First-principles data

compound & space group & system & theory & remark & result \\
\hline
diamond cubic Si & Fd-3m & Al on Si's site next to Al on Si's site, charge -1, spin 1/2, about D3d symmetry, nucleus: Si with 4 Si at 2.35 to 2.36 Å, 3.74 Å from the atom with the most spin, mean of 6 alike & DD-PBE0 on HSE06 geometries & - & net spin on the atom (in its Voronoi cell) 0.027 electrons \\
4H-SiC & No. 186 & H$_{i}$-H$_{i}$ pair, 4H polytype, charge -1, spin 1/2, about C1 symmetry, nucleus: Si with 4 C at 1.89 to 1.90 Å and 1 H at 1.90 Å, 1.9 Å from the atom with the most spin & DFT-HSE06 & this charge is never the stable one & net spin on the atom (in its Voronoi cell) 0.017 electrons; net s spin on the atom (in its PAW sphere) 0.005 electrons; net p spin on the atom (in its PAW sphere) -0.004 electrons; net d spin on the atom (in its PAW sphere) 0.014 electrons \\
monoclinic HfO2 & P21/c & interstitial Ru, charge +1, spin 1/2, about Ci symmetry, nucleus: Ru with 4 O at 2.06 to 2.07 Å and 2 Hf at 2.52 Å, part of the defect and with the most spin & DD-PBE0 on HSE06 geometries & - & net spin on the atom (in its Voronoi cell) 0.853 electrons \\
Si2N2O & Cmc21 & Ti on Si's site, charge -1, spin 1/2, about C1 symmetry, nucleus: Si with 1 O at 1.63 Å and 3 N at 1.67 to 1.74 Å, 3.02 Å from the atom with the most spin & DFT-HSE06 & - & net spin on the atom (in its Voronoi cell) 0.003 electrons; net s spin on the atom (in its PAW sphere) 0.001 electrons; net p spin on the atom (in its PAW sphere) 0.002 electrons \\
β-Si$_{3}$N$_{4}$ & - & point defect Ti$_{Si}$, charge -2, spin 1, about Cs symmetry, nucleus: Si with 4 N at 1.72 to 1.74 Å, 4.66 Å from the atom with the most spin & DD-PBE0 on HSE06 geometries & - & net spin on the atom (in its Voronoi cell) 0.007 electrons \\
α-quartz SiO$_{2}$ & - & B$_{Si}$-H$_{i}$ pair, charge +1, spin 1/2, about C1 symmetry, nucleus: Si with 4 O at 1.60 to 1.65 Å, 3.39 Å from the atom with the most spin & PBEsol on HSE06 geometries & HSE06, which gave the structure, may spread the hole too far & net spin on the atom (in its Voronoi cell) -0.001 electrons \\